First-principles data

aluminum on Ir sites in the IrAl(110) / Ta-terminated WC-type TaN(0001) coincidence interface, single antisite per 1.14 nm², domain-matched 9:16 in surface cells, rotated 5.9°, residual strain of -0.4% and -4.2% in the TaN by r2SCAN (remark: not checked against measurements; an idealized interface, with no sites tried inside the TaN; the host has moments that may be an artifact; the conductor would break within itself first) => free-surface segregation energy from a substitutional site in bulk IrAl (negative if bound) (antisite atom on the TaN fracture surface) -0.82 eV